DFT results

Q: What does r2SCAN give for PrCoC6N6 (space group P6_3/mmc)?
A: The average vibrational frequency of the praseodymium atoms is 141 cm⁻¹, the average vibrational frequency of the cobalt atoms is 356 cm⁻¹, the average vibrational frequency of the carbon atoms is 743 cm⁻¹ and the average vibrational frequency of the nitrogen atoms is 528 cm⁻¹.

Task: estimate the r2SCAN+rVV10 result for the cesium calcium thorium telluride Cs2CaThTe4 (space group P2/m).
Answer: average vibrational frequency of the cesium atoms 57 cm⁻¹, average vibrational frequency of the calcium atoms 154 cm⁻¹, average vibrational frequency of the thorium atoms 88 cm⁻¹ and average vibrational frequency of the tellurium atoms 89 cm⁻¹

Task: estimate the r2SCAN+rVV10 result for the cesium potassium sodium antimonide CsKNaSb (space group P-3m1).
Answer: average vibrational frequency of the cesium atoms 55 cm⁻¹, average vibrational frequency of the potassium atoms 99 cm⁻¹, average vibrational frequency of the sodium atoms 129 cm⁻¹ and average vibrational frequency of the antimony atoms 74 cm⁻¹

Q: What does r2SCAN give for the zinc manganese chromium sulfide ZnMn3Cr8S16 (space group R3m)?
A: The average vibrational frequency of the zinc atoms is 145 cm⁻¹, the average vibrational frequency of the manganese atoms is 176 cm⁻¹, the average vibrational frequency of the chromium atoms is 237 cm⁻¹ and the average vibrational frequency of the sulfur atoms is 271 cm⁻¹.

Task: estimate the r2SCAN+rVV10 result for the scandium indium selenide ScInSe2 (space group R-3m).
Answer: mean phonon frequency 125 cm⁻¹, Debye temp. (from avg. phonon frequency) 239 K, widest phononic band gap 8 cm⁻¹, ZPE 23.2 meV atom⁻¹ and constant-volume specific heat capacity at 298 K 0.302 J/g·K

Task: estimate the r2SCAN result for the calcium hafnium zirconium nitride Ca3HfZr2N6 (space group C2/m).
Answer: average vibrational frequency of the calcium atoms 248 cm⁻¹, average vibrational frequency of the hafnium atoms 140 cm⁻¹, average vibrational frequency of the zirconium atoms 201 cm⁻¹ and average vibrational frequency of the nitrogen atoms 454 cm⁻¹

Task: estimate the r2SCAN+rVV10 result for orthorhombic PbCsBr3.
Answer: average vibrational frequency of the cesium atoms 56 cm⁻¹, average vibrational frequency of the lead atoms 63 cm⁻¹ and average vibrational frequency of the bromine atoms 83 cm⁻¹

Q: What does r2SCAN+rVV10 give for the yttrium indium hafnium selenide Y3In3HfSe8 (space group R-3m)?
A: The average vibrational frequency of the yttrium atoms is 143 cm⁻¹, the average vibrational frequency of the indium atoms is 54 cm⁻¹, the average vibrational frequency of the hafnium atoms is 103 cm⁻¹ and the average vibrational frequency of the selenium atoms is 133 cm⁻¹.

Q: What does r2SCAN+U give for the manganese aluminum titanium oxide MnAl2TiO6 (space group R3)?
A: The average vibrational frequency of the manganese atoms is 209 cm⁻¹, the average vibrational frequency of the aluminum atoms is 398 cm⁻¹, the average vibrational frequency of the titanium atoms is 332 cm⁻¹ and the average vibrational frequency of the oxygen atoms is 482 cm⁻¹.

Task: estimate the r2SCAN result for the cesium indium sulfide CsIn5S8 (space group C2/m).
Answer: average vibrational frequency of the cesium atoms 53 cm⁻¹, average vibrational frequency of the indium atoms 113 cm⁻¹ and average vibrational frequency of the sulfur atoms 229 cm⁻¹

Q: What does r2SCAN+rVV10 give for Y3In3ZrTe8 (space group R-3m)?
A: The mean phonon frequency is 98 cm⁻¹, the Debye temp. (from avg. phonon frequency) is 188 K, the widest phononic band gap is 8 cm⁻¹, the ZPE is 18.2 meV atom⁻¹ and the constant-volume specific heat capacity at 298 K is 0.212 J/g·K.

Task: estimate the r2SCAN result for AgKCO3 (space group Ibca).
Answer: average vibrational frequency of the potassium atoms 137 cm⁻¹, average vibrational frequency of the silver atoms 107 cm⁻¹, average vibrational frequency of the carbon atoms 987 cm⁻¹ and average vibrational frequency of the oxygen atoms 493 cm⁻¹

Task: estimate the r2SCAN result for the titanium nickel gallium antimonide Ti2Ni2GaSb (space group I-42d).
Answer: average vibrational frequency of the titanium atoms 234 cm⁻¹, average vibrational frequency of the nickel atoms 216 cm⁻¹, average vibrational frequency of the gallium atoms 176 cm⁻¹ and average vibrational frequency of the antimony atoms 161 cm⁻¹

Task: estimate the r2SCAN+U result for CrScTeO6 (space group P-31c).
Answer: average vibrational frequency of the scandium atoms 251 cm⁻¹, average vibrational frequency of the chromium atoms 334 cm⁻¹, average vibrational frequency of the tellurium atoms 260 cm⁻¹ and average vibrational frequency of the oxygen atoms 479 cm⁻¹

Q: What does r2SCAN+U give for Sr2MnUO6 (space group P21/c)?
A: The average vibrational frequency of the strontium atoms is 130 cm⁻¹, the average vibrational frequency of the manganese atoms is 191 cm⁻¹, the average vibrational frequency of the uranium atoms is 171 cm⁻¹ and the average vibrational frequency of the oxygen atoms is 354 cm⁻¹.

Q: What does r2SCAN give for pyrope garnet Al2Mg3Si3O12?
A: The average vibrational frequency of the magnesium atoms is 239 cm⁻¹, the average vibrational frequency of the aluminum atoms is 439 cm⁻¹, the average vibrational frequency of the silicon atoms is 599 cm⁻¹ and the average vibrational frequency of the oxygen atoms is 524 cm⁻¹.